Computed values

| compound | symmetry | theory | remark | result |
|---|---|---|---|---|
| Hf3Ru3SiP2 | P-62m, hexagonal | r2SCAN | - | optical absorption per unit volume of a small spherical particle in water between 400 and 700 nm 9.9 μm²/μm³; optical absorption per unit volume of a small spherical particle in water between 700 and 1350 nm 4.5 μm²/μm³ |
| Y4GeSe2S | P2/m, monoclinic | r2SCAN | - | unscreened Drude ħω_p 4.17 eV; minimum unscreened plasma energy over polarizations 3.71 eV; position of the lowest plasmon resonance 16.71 eV; solar absorptance at zero transmittance 56 %; VLT (10 nm film) 55 %; bandwidth of hyperbolic dispersion 0.00 eV |
| CaScPd2 | P4/mmm, tetragonal | r2SCAN | - | bandwidth of hyperbolic dispersion 0.00 eV; average imaginary part of the interband relative permittivity (800–2500 nm) 28 |
| (N2H6)(BF4)2 | P-1, triclinic | r²SCAN+rVV10 | - | shear modulus 14.2 GPa; E-modulus 37.4 GPa; Poisson ratio (ν) 0.32; density ρ 2.27 g/cc; bulk modulus −V(∂P/∂V) 31.6 GPa; elastic anisotropy (universal index) 2.5 |
| La6P5F | C2/m, monoclinic | r²SCAN+rVV10 | metallic, and in good metals electrons carry most of the heat | ratio of bulk modulus to shear modulus 1.69; speed of sound (longitudinal) 4.93 km/s; shear wave velocity 2.83 km/s; Debye velocity 3.15 km/s; Debye temperature θ_D 315 K; κ_min 0.67 W m⁻¹ K⁻¹ |
| Sc4RhPdCu2 | R-3m, rhombohedral | r2SCAN | - | shear modulus 43.8 GPa; E-modulus 116 GPa; Poisson ratio (ν) 0.33; density ρ 6.25 g/cc; bulk modulus −V(∂P/∂V) 113 GPa; elastic anisotropy (universal index) 0.05 |
| Y6SnSb2 | P-62m, hexagonal | r²SCAN+rVV10 | - | plasma energy 2.00 eV; Fermi velocity v_F (rms) 2.54 ×10⁵ m/s; interconnect figure of merit ρλ 34.4 ×10⁻¹⁶ Ω m²; ħω_p,min 1.47 eV; maximum plasma frequency 2.78 eV; ρ_0λ along the best axis 18.9 ×10⁻¹⁶ Ω m² |
| CaPtBi2 | P4/nmm, tetragonal | r²SCAN+rVV10 | - | electric field gradient (EFG) V_zz at calcium nuclei -1.05 ×10²¹ V/m²; calcium electric field gradient (EFG) asymmetry parameter 0.00; modulus of the calcium nuclear quadrupole coupling e²Qq/h 1.03 MHz; frequency of the uppermost Ca NQR line 0.221 MHz |